DFT results

| Crystal | Symmetry | Theory | Remark | E_form [eV per atom] |
|---|---|---|---|---|
| Zr5Al2C3 | R-3m | r²SCAN+D3(BJ)-ATM | - | -0.9 |
| Sc2Bi2Sb2S9 | Cm, #8 | rev-vdW-DF2 | - | -0.9 |
| LaYCu2O4 | P-3m1 | HSE | - | -2.5 |
| Pb2ScBiO6 | R-3, #148 | TPSS | - | -1.7 |
| MoBO4 | I-4, #82 | r²SCAN | - | -2.1 |
| AgZnAsO4 | I-4, #82 | HSE | - | -1.2 |
| Co2AlSi2 | P-3m1 | HSE | - | -0.4 |
| Cd2SnPbAs2Sb2 | P1, #1 | r²SCAN | - | -0.1 |
| Ti4Ni4GeSi3 | Pm | r²SCAN | doubtful: it includes the strain energy of another functional's geometry | -0.8 |
| CuFeBr2I2 | P1, #1 | r²SCAN | - | -0.6 |
| Ti3NiRh2 | P4/mmm, #123 | PET-OMat-S (machine-learned potential) | - | -0.6 |
| TiTcPtAl | F-43m, #216 | RPA@r²SCAN | - | -0.9 |
| HfSnMnN | Cmcm, #63 | r²SCAN+rVV10 | - | 0.0 |
| Mo4ZrSTe9 | Cm, #8 | r²SCAN+rVV10 | - | -0.5 |
| Ta3WCN2 | Imm2, #44 | DFT-LDA | doubtful: it includes the strain energy of another functional's geometry | -0.9 |
| CrSiS3 | R-3 | r²SCAN+rVV10 | not the ground state | -0.9 |